DFT results

Task: estimate the r²SCAN result for Ga4Ir3Rh (P4/mmm).
Answer: nearest neighbours (Ir–Ga) 2.61 Å and nearest neighbours (Rh–Ga) 2.61 Å

Task: estimate the r²SCAN result for MoW3Ta6 (P2_1/m).
Answer: nearest neighbours (Ta–Mo) 2.77 Å, nearest neighbours (Ta–W) 2.77 Å and nearest neighbours (Ta–Ta) 2.81 Å

Q: What does r²SCAN give for Zn2Ni5Nb (I4/mmm)?
A: The nearest neighbours (Ni–Zn) is 2.50 Å, the nearest neighbours (Nb–Ni) is 2.55 Å and the nearest neighbours (Ni–Ni) is 2.55 Å.

Q: What does r²SCAN give for Sc2AsP (P6_3/mmc)?
A: The nearest neighbours (Sc–P) is 2.66 Å and the nearest neighbours (Sc–As) is 2.76 Å.

Q: What does r²SCAN+rVV10 give for Na2GeSe3 (P21/c)?
A: The nearest neighbours (Ge–Se) is 2.32 Å and the nearest neighbours (Na–Se) is 2.91 Å.

Task: estimate the r²SCAN+rVV10 result for TiCu2Li2Te4 (C2/m).
Answer: nearest neighbours (Cu–Te) 2.59 Å, nearest neighbours (Li–Cu) 2.80 Å and nearest neighbours (Ti–Te) 2.81 Å

Task: estimate the r²SCAN+rVV10 result for TiZnKSe3 (P2_1/m).
Answer: nearest neighbours (Zn–Se) 2.39 Å, nearest neighbours (Ti–Se) 2.51 Å and nearest neighbours (K–Se) 3.26 Å

Task: estimate the r²SCAN+rVV10 result for BiYLa (Cmcm).
Answer: nearest neighbours (Y–Bi) 3.31 Å and nearest neighbours (La–Bi) 3.39 Å

Q: What does r²SCAN give for Y2PtGa2 (C2/m)?
A: The nearest neighbours (Pt–Ga) is 2.53 Å, the nearest neighbours (Ga–Ga) is 2.60 Å, the nearest neighbours (Y–Ga) is 3.03 Å and the nearest neighbours (Y–Pt) is 3.05 Å.

Q: What does r²SCAN+rVV10 give for In2S3 (P6_1)?
A: The nearest neighbours (In–S) is 2.45 Å.

Q: What does r²SCAN give for NbAu8 (I4/mmm)?
A: The nearest neighbours (Nb–Au) is 2.85 Å and the nearest neighbours (Au–Au) is 2.86 Å.

Task: estimate the r²SCAN result for K2LiZn3F12 (R-3m).
Answer: nearest neighbours (Zn–F) 1.85 Å, nearest neighbours (Li–F) 1.98 Å and nearest neighbours (K–F) 2.86 Å

Task: estimate the r²SCAN result for GaRh2Mg3Y3 (P-62m).
Answer: nearest neighbours (Mg–Ga) 2.75 Å, nearest neighbours (Mg–Rh) 2.79 Å and nearest neighbours (Y–Rh) 3.01 Å

Task: estimate the r²SCAN result for Co4HfAs2 (P4_2/mnm).
Answer: nearest neighbours (Co–As) 2.33 Å and nearest neighbours (Hf–As) 2.83 Å

Q: What does r²SCAN+rVV10 give for TaCs7As4 (Pmn2_1)?
A: The nearest neighbours (Ta–As) is 2.48 Å, the nearest neighbours (Cs–As) is 3.42 Å and the nearest neighbours (Cs–Cs) is 3.61 Å.

Q: What does r²SCAN give for Mo3Ga2O12 (Pbcn)?
A: The nearest neighbours (Mo–O) is 1.76 Å and the nearest neighbours (Ga–O) is 1.93 Å.